Calculated properties

Formula & Space group & Case & Functional & Remark & Result \\
\hline
GeV4C4Sn & Imm2 & - & DFT (PBEsol) & - & net moment 0.21 μB/atom \\
AuAg3 & Cmmm & - & DFT (PBE) & - & longest distance from Ag to its first shell of neighbours 2.939 Å \\
Mo2Ni & Fm-3m & - & EAM (force field) & doubtful: the cell is unstable against strain in DFT & shear modulus (Hill average) 36.30 GPa; Young's modulus (Hill average) 100.6 GPa; elastic constant C11 204.9 GPa; elastic constant C12 118.6 GPa; elastic constant C44 32.31 GPa; Poisson's ratio (Hill average) 0.386 \\
MnRh$_2$O$_4$ & Fd$\bar{3}$m, #227 & - & DFT-LDA & doubtful: it includes the strain energy of another functional's geometry & energy of formation -1.26 eV/atom \\
Hf$_3$NbS$_8$ & P2/m, #10 & +3% uniaxial strain parallel to [010] & PBE+D3(BJ) & - & computed band gap 0.00 eV \\
VWS2Se2 & - & two-dimensional structure, uniaxially strained in-plane by +1%, normal to a shortest lattice vector & PET-MAD-S 1.6 (machine-learned potential) & - & energy relative to the unstrained cell 0.909 meV/atom; uniaxial stress, positive in tension 0.955 N/m \\
cesium thallium trichloride & Fm$\bar{3}$m, #225 & - & rSCAN & - & volume 34.7 Å³/atom \\
ordered AlP$_{0.5}$As$_{0.25}$Sb$_{0.25}$ & Pmm2, #25 & -3% equibiaxial strain in (010) & PET-OMat-S (machine-learned potential) & - & lowest optical phonon at the zone centre (negative if imaginary) 67.23 cm⁻¹ \\